Calculated properties

formula & case & functional & remark & area-normalized excess energy ΔE/2A (average of both faces, relative to the crystal and free HF and H$_{2}$O at 0 K) [J/m^2] & relative energy (references: monoclinic P21/c bulk, free HF and free H$_{2}$O, 0 K) [meV per cation] & ΔE above the lowest-energy configuration found for the same film [meV per cation] \\
\hline
a free-standing (001) film of 6 cation layers cut from polar orthorhombic (Pca21) HfO2 & polar axis c, 1×2 cell, with 3 × (F⁻ added on the positive face and O replaced by F on the negative face) per 52 Å² cell & r2SCAN+rVV10 & not checked against measurements; includes the effect of the field from its faces' net charge; it may have no barrier to the lower form; only metastable & 0.767 & 253.8 & 12 \\